## gaseous COI2, name: diiodooxocarbon
binary-encounter-Bethe (BEB) theory on G0W0 levels//ωB97X-D3(BJ) results
remark: not checked against measurements
total electron-impact ionization cross section at 70 eV: 13.4 Å²
total electron-impact ionization cross section at 100 eV: 12.6 Å²
total electron-impact ionization cross section at 200 eV: 9.54 Å²
total electron-impact ionization cross section at 500 eV: 5.41 Å²
total electron-impact ionization cross section at 1000 eV: 3.23 Å²

## gaseous SiMe(vinyl), name: methyl(vinyl)silicon
binary-encounter-Bethe (BEB) theory on G0W0 levels//ωB97X-D3(BJ) results
remark: not checked against measurements
total electron-impact ionization cross section at 70 eV: 12.5 Å²
total electron-impact ionization cross section at 100 eV: 11.8 Å²
total electron-impact ionization cross section at 200 eV: 8.94 Å²
total electron-impact ionization cross section at 500 eV: 5.07 Å²
total electron-impact ionization cross section at 1000 eV: 3.03 Å²

## gaseous SiF2(SH), name: difluoro(sulfanyl)silicon
binary-encounter-Bethe (BEB) theory on G0W0 levels//ωB97X-D3(BJ) results
remark: not checked against measurements
total electron-impact ionization cross section at 70 eV: 8.62 Å²
total electron-impact ionization cross section at 100 eV: 8.57 Å²
total electron-impact ionization cross section at 200 eV: 7.07 Å²
total electron-impact ionization cross section at 500 eV: 4.31 Å²
total electron-impact ionization cross section at 1000 eV: 2.65 Å²

## gaseous Co(CO)3(NO), name: tricarbonyl(nitrosyl)cobalt
binary-encounter-Bethe (BEB) theory on G0W0 levels//ωB97X-D3(BJ) results
remark: not checked against measurements; spin-contaminated
total electron-impact ionization cross section at 70 eV: 15.1 Å²
total electron-impact ionization cross section at 100 eV: 15.8 Å²
total electron-impact ionization cross section at 200 eV: 14.1 Å²
total electron-impact ionization cross section at 500 eV: 9.19 Å²
total electron-impact ionization cross section at 1000 eV: 5.84 Å²

## gaseous NbPhF4, name: tetrafluoro(phenyl)niobium
binary-encounter-Bethe (BEB) theory on G0W0 levels//ωB97X-D3(BJ) results
remark: not checked against measurements
total electron-impact ionization cross section at 70 eV: 21.4 Å²
total electron-impact ionization cross section at 100 eV: 21.6 Å²
total electron-impact ionization cross section at 200 eV: 18.3 Å²
total electron-impact ionization cross section at 500 eV: 11.3 Å²
total electron-impact ionization cross section at 1000 eV: 7.03 Å²

## gaseous RuCpEt(CO)2, name: dicarbonyl(cyclopentadienyl)(ethyl)ruthenium
binary-encounter-Bethe (BEB) theory on G0W0 levels//ωB97X-D3(BJ) results
remark: not checked against measurements
total electron-impact ionization cross section at 70 eV: 30.4 Å²
total electron-impact ionization cross section at 100 eV: 29.8 Å²
total electron-impact ionization cross section at 200 eV: 24.0 Å²
total electron-impact ionization cross section at 500 eV: 14.3 Å²
total electron-impact ionization cross section at 1000 eV: 8.73 Å²

## gaseous SbCl3(SMe2), name: trichloro(dimethyl sulfide)antimony
binary-encounter-Bethe (BEB) theory on G0W0 levels//ωB97X-D3(BJ) results
remark: not checked against measurements
total electron-impact ionization cross section at 70 eV: 25.4 Å²
total electron-impact ionization cross section at 100 eV: 24.0 Å²
total electron-impact ionization cross section at 200 eV: 18.2 Å²
total electron-impact ionization cross section at 500 eV: 10.3 Å²
total electron-impact ionization cross section at 1000 eV: 6.12 Å²

## gaseous GaCl2(NiPr2), name: dichloro(diisopropylamido)gallium
binary-encounter-Bethe (BEB) theory on G0W0 levels//ωB97X-D3(BJ) results
remark: not checked against measurements
total electron-impact ionization cross section at 70 eV: 28.8 Å²
total electron-impact ionization cross section at 100 eV: 28.0 Å²
total electron-impact ionization cross section at 200 eV: 22.3 Å²
total electron-impact ionization cross section at 500 eV: 13.3 Å²
total electron-impact ionization cross section at 1000 eV: 8.12 Å²

## gaseous RuCpCl, name: chloro(cyclopentadienyl)ruthenium
binary-encounter-Bethe (BEB) theory on G0W0 levels//ωB97X-D3(BJ) results
remark: not checked against measurements
total electron-impact ionization cross section at 70 eV: 22.0 Å²
total electron-impact ionization cross section at 100 eV: 21.2 Å²
total electron-impact ionization cross section at 200 eV: 16.8 Å²
total electron-impact ionization cross section at 500 eV: 9.82 Å²
total electron-impact ionization cross section at 1000 eV: 5.94 Å²

## gaseous Mo(NtBu)F2, name: (tert-butylimido)difluoromolybdenum
binary-encounter-Bethe (BEB) theory on G0W0 levels//ωB97X-D3(BJ) results
remark: not checked against measurements
total electron-impact ionization cross section at 70 eV: 20.2 Å²
total electron-impact ionization cross section at 100 eV: 20.2 Å²
total electron-impact ionization cross section at 200 eV: 16.7 Å²
total electron-impact ionization cross section at 500 eV: 10.2 Å²
total electron-impact ionization cross section at 1000 eV: 6.25 Å²

## gaseous NbHEt4, name: tetraethylhydridoniobium
binary-encounter-Bethe (BEB) theory on Hartree-Fock orbitals with an ωB97M-V threshold results
remark: not checked against measurements
total electron-impact ionization cross section at 70 eV: 28.2 Å²
total electron-impact ionization cross section at 100 eV: 27.3 Å²
total electron-impact ionization cross section at 200 eV: 21.4 Å²
total electron-impact ionization cross section at 500 eV: 12.5 Å²
total electron-impact ionization cross section at 1000 eV: 7.52 Å²

## gaseous SnH2(OH), name: dihydrido(hydroxo)tin
binary-encounter-Bethe (BEB) theory on G0W0 levels//ωB97X-D3(BJ) results
remark: not checked against measurements
total electron-impact ionization cross section at 70 eV: 6.98 Å²
total electron-impact ionization cross section at 100 eV: 6.67 Å²
total electron-impact ionization cross section at 200 eV: 5.17 Å²
total electron-impact ionization cross section at 500 eV: 2.99 Å²
total electron-impact ionization cross section at 1000 eV: 1.80 Å²